Calculated properties

Q: What does LDA give for In2PSb [Cm, monoclinic] (-1% isotropic strain within the (001) plane)?
A: The maximum first-shell bond length around phosphorus is 2.770 Å and the out-of-plane strain ε_⊥ for the (001) orientation is 1.056 %.

Q: What does PBEsol give for HfTiO4 [I-4m2] (+2% uniaxial strain along [001])?
A: The strain energy is 1.819 meV per atom and the uniaxial stress (tension positive) is 2.492 GPa.

Task: estimate the PBE result for CuCo7O8 [R-3m, rhombohedral] (with the lattice vectors of LiCo7O8).
Answer: net magnetization 0.01 μB/atom

Q: What does r2SCAN give for Sc5GaN6 [P-3m1, trigonal]?
A: The C13 is 95.36 GPa, the C33 is 451.8 GPa, the C44 is 124.8 GPa, the Voigt-Reuss-Hill Poisson ratio ν_VRH is 0.233, the polycrystalline longitudinal elastic wave velocity v_l is 9.216 km s⁻¹ and the polycrystalline transverse sound velocity is 5.439 km s⁻¹.